Simulation summary

Crystal  Symmetry  Method  Result
Ba2InGe  Amm2  r2SCAN  magnitude of CQ(Ge) 26.7 MHz; max. NQR freq. (Ge) 4.24 MHz
sodium calcium rhenium nitride NaCa2ReN4  Pmn2_1, #31  r2SCAN  magnitude of CQ(Ca) 2.23 MHz; max. NQR freq. (Ca) 0.447 MHz; principal EFG component Vzz at the Re site 20.0 ×10²¹ V/m²; quadrupole asymmetry parameter for rhenium 0.41; magnitude of CQ(Re) 938 MHz; max. NQR freq. (Re) 273 MHz
β-tantalum oxide nitride  P2_1/c, #14  r2SCAN  magnitude of CQ(O) 1.84 MHz; max. NQR freq. (O) 0.493 MHz; principal EFG component Vzz at the N site 1.14 ×10²¹ V/m²; quadrupole asymmetry parameter for nitrogen 0.47; magnitude of CQ(N) 0.564 MHz; max. NQR freq. (N) 0.489 MHz
chromium molybdenum fluoride CrMoF5  P2_1/c, #14  r²SCAN+U  magnitude of CQ(Mo) 2.51 MHz; max. NQR freq. (Mo) 0.736 MHz
U-Ru-Be compound U2Ru3Be  R-3m, #166  r2SCAN  magnitude of CQ(Be) 0.483 MHz; max. NQR freq. (Be) 0.241 MHz
Cr-Co-Ni compound CrCo2Ni6  Fmmm, #69  r2SCAN  magnitude of CQ(Co) 18.0 MHz; max. NQR freq. (Co) 3.83 MHz
manganese platinum iridium oxide MnPtIrO6  P-31c, #163  r²SCAN+U  magnitude of CQ(O) 6.32 MHz; max. NQR freq. (O) 1.84 MHz
Mo2OCl8  C2/m, #12  r²SCAN+U+rVV10  magnitude of CQ(O) 1.82 MHz; max. NQR freq. (O) 0.545 MHz